Simulation summary

- trigonal Ca₂CdSe₃ [#156]: HSE06 calculated minimum direct energy gap 2.44 eV, bandgap calculated with spin–orbit coupling (SOC) 2.31 eV
- orthorhombic AsCa₃N: HSE06 calculated minimum direct energy gap 1.71 eV, bandgap calculated with spin–orbit coupling (SOC) 1.67 eV
- rhombohedral CCdN₂ [#166]: HSE06 calculated minimum direct energy gap 3.68 eV, bandgap calculated with spin–orbit coupling (SOC) 3.65 eV, theoretical density 4.75 g/cm^3, decomposition energy (negative if stable) 99 meV/atom
- cubic Ag₃O₄Sb [#218]: HSE06 calculated minimum direct energy gap 0.64 eV, bandgap calculated with spin–orbit coupling (SOC) 0.45 eV
- tetragonal La₂O₇Sc₂Sr [#139]: HSE06 calculated minimum direct energy gap 5.06 eV, bandgap calculated with spin–orbit coupling (SOC) 4.95 eV
- chalcopyrite As₂GeMg: HSE06 calculated minimum direct energy gap 1.51 eV, bandgap calculated with spin–orbit coupling (SOC) 1.45 eV, theoretical density 4.15 g/cm^3, decomposition energy (negative if stable) 8 meV/atom
- Ag2HgSiTeS3 [Cm]: HSE06+D3 calculated minimum direct energy gap 1.44 eV, bandgap calculated with spin–orbit coupling (SOC) 1.20 eV, theoretical density 5.98 g/cm^3, decomposition energy (negative if stable) 71 meV/atom
- 9R-BaMnO3 [R-3m]: HSE06 calculated minimum direct energy gap 3.66 eV, theoretical density 6.20 g/cm^3, decomposition energy (negative if stable) 9 meV/atom [measured: BaMnO3 (β, hexagonal, P63/mmc): density 6.07 g/cm³ (pycnometry)]
- tetragonal HgNa₂O₂ [#139]: HSE06 calculated minimum direct energy gap 3.15 eV, bandgap calculated with spin–orbit coupling (SOC) 3.00 eV, theoretical density 5.92 g/cm^3, decomposition energy (negative if stable) -134 meV/atom
- trigonal LiScTe₂ [#164]: HSE06 calculated minimum direct energy gap 2.06 eV, bandgap calculated with spin–orbit coupling (SOC) 0.86 eV
- orthorhombic perovskite CaO₃Zr: HSE06 calculated minimum direct energy gap 5.66 eV
- orthorhombic CaLu₂Se₄ [#62]: HSE06 calculated minimum direct energy gap 1.99 eV, bandgap calculated with spin–orbit coupling (SOC) 1.90 eV
- monoclinic GaNaO₈Se₂ [#12]: HSE06 calculated minimum direct energy gap 5.02 eV
- orthorhombic CuRhS₄Sn [#74]: HSE06 calculated minimum direct energy gap 1.61 eV, bandgap calculated with spin–orbit coupling (SOC) 1.56 eV
- β-B₄BaO₇: HSE06 calculated minimum direct energy gap 8.54 eV
- tetragonal Ga₄Sb₂SeSn [#121]: HSE06 calculated minimum direct energy gap 0.57 eV, bandgap calculated with spin–orbit coupling (SOC) 0.43 eV
- monoclinic O₇Si₂Ti₂ [#12]: HSE06 calculated minimum direct energy gap 3.22 eV
- hexagonal B₂BaO₇Sb₂ [#176]: HSE06 calculated minimum direct energy gap 3.89 eV, bandgap calculated with spin–orbit coupling (SOC) 3.83 eV
- monoclinic AsSb₃Te₆ [#8]: HSE06 calculated minimum direct energy gap 0.58 eV, bandgap calculated with spin–orbit coupling (SOC) 0.22 eV
- NdMoBO6 [P21/c]: HSE06 (remark: 4f levels left out) calculated minimum direct energy gap 5.30 eV, bandgap calculated with spin–orbit coupling (SOC) 5.03 eV
- rhombohedral CrF₆Rb [#148]: r2SCAN+U calculated minimum direct energy gap 0.85 eV
- tetragonal Ag₂S₄SnZn [#121]: HSE06 calculated minimum direct energy gap 1.35 eV
- cubic Mg₃S₄Zn [#215]: HSE06 calculated minimum direct energy gap 4.10 eV
- rhombohedral Ag₃BiTe₃ [#148]: HSE06 calculated minimum direct energy gap 1.40 eV, bandgap calculated with spin–orbit coupling (SOC) 0.66 eV